Simulation summary

WZn3As4 (space group P-1) was studied in r²SCAN+rVV10, where its volume equals 18.5 Å³ per atom.